Calculated properties

According to r²SCAN+SOC, the (001) monoclinic LaIn3Bi2 surface (space group C2/c) (9.2 Å film) has a work function Φ of 3.82 eV.